LiNbOsGe [F-43m] / DFT (PBEsol) / minimum optical phonon frequency ω_min at the Γ point (imaginary modes negative): 186.8 cm-1
CuGeZn [F-43m, No. 216], at the lattice parameters of AuZnGe / SevenNet-l3i5 (machine-learned potential) (remark: without LO-TO splitting) / highest-frequency Γ mode without LO–TO splitting: 127 cm-1
Al6FeGa2 [P-62m, No. 189] / HISS / magnetization M: 0.06 μB/atom
ordered In0.75Ga0.25Se0.75S0.25 [R3m, No. 160], under 1 GPa / HSE06+D3(BJ) / mean atomic volume: 25.5 Å3/atom
ordered AlP0.5As0.25Sb0.25 [Pmm2, No. 25] / DFT (PBEsol) / mean atomic volume: 23.0 Å3/atom
Zn3CdSe4 [P-43m] / DFT (r2SCAN) / crystallographic density Dx: 5.360 g/cm3 / mean nearest-neighbour (NN) spacing: 2.487 Å / cell length a: 5.783 Å / avg. distance from Zn to its 4 NNs: 2.468 Å / avg. distance from Cd to its 4 NNs: 2.621 Å
Ni5Ta [Cmmm, No. 65], biaxial ε∥ = -2.25%, (001) plane / HISS / mean atomic volume: 11.1 Å3/atom
Ag2BaS2 [I4/mmm, No. 139] / PET-OMAD-S (machine-learned potential) (remark: without LO-TO splitting) / highest-frequency Γ mode without LO–TO splitting: 262 cm-1
Cu3Pt [C2/m, No. 12] / MACE-MPA-0 (machine-learned potential) (remark: without LO-TO splitting) / highest-frequency Γ mode without LO–TO splitting: 226 cm-1
CdO6TeTi [P312, No. 149], at the lattice parameters of MgTiTeO6 / DFT (r2SCAN) (remark: without LO-TO splitting) / highest-frequency Γ mode without LO–TO splitting: 749 cm-1
PtSe8SnZr2 [P3m1, No. 156], +3% biaxial strain in (0001), no Poisson relaxation / r²SCAN+D3(BJ) / total energy per atom referenced to zero strain: 20.70 meV per atom / ⟨σ∥⟩ (tension positive): 4.210 GPa
ordered Sc0.5Al0.5N [P4/nmm, No. 129] / RS-DDH / calculated minimum direct band gap: 1.278 eV
ordered In0.75Al0.25P0.5Sb0.5 [Pmm2, No. 25] / AM05 (remark: doubtful: the gap is so narrow that the bands may be crossed or inverted) / calculated minimum direct band gap: 0.026 eV
AgCY2 [R-3m, No. 166] / DFT (r2SCAN) / in-plane ρλ product: 11.97 10⁻¹⁶ Ω m² / c-axis resistivity–mean free path product: 18.97 10⁻¹⁶ Ω m²
F6K3Zn [P-1, No. 2] / HSE03 / mean atomic volume: 16.8 Å3/atom
In4GaP3Bi2 [Imm2] / r²SCAN+SOC (remark: doubtful: it includes the strain energy of another functional's geometry) / heat of formation: -0.18 eV/atom
Cu2Si [Cmcm, No. 63] / PET-MAD-S 1.6 (machine-learned potential) / Debye temperature (elastic): 304.7 K
Hf2N2Se [P63/mmc] / DFT (PBEsol) / minimum optical phonon frequency ω_min at the Γ point (imaginary modes negative): 53.68 cm-1 / mean high-frequency relative permittivity: 9.710 / orientationally averaged refractive index in the long-wavelength limit: 3.116 / double refraction (ne − no): 0.115
Ca2ZnNi2 [Immm] / DFT (PBEsol) / bulk modulus K: 67 GPa
Se2Te [C2, No. 5], -1.6% [010] uniaxial strain / DFT (r2SCAN) (remark: doubtful: the k-points may have missed a band edge, or a crossing of bands) / calculated band gap Eg: 1.17 eV
HfHgSe2 [P3m1] / DFT (r2SCAN) / crystallographic density Dx: 7.505 g/cm3 / mean nearest-neighbour (NN) spacing: 2.899 Å / cell length a: 3.741 Å / cell parameter along the c axis: 9.806 Å / average nearest-neighbor distance at the 3-coordinate Se site: 2.665 Å
MnNi [Pmma, No. 51], at the lattice parameters of MnPt / DFT (PBEsol) / average DOS within approximately ±0.4 eV of the Fermi level: 0.848 states/eV per atom / Γ-point frequency of the computational cell's topmost phonon branch: 177.2 cm-1 / largest atomic spin magnetic moment: 3.589 Bohr magnetons
Ag2GaBSSe3 [P1] / DFT (r2SCAN) / static relative permittivity: 10.5
ZnAl2Se4 [P-42m] / DFT (r2SCAN) / heat of formation: -0.98 eV/atom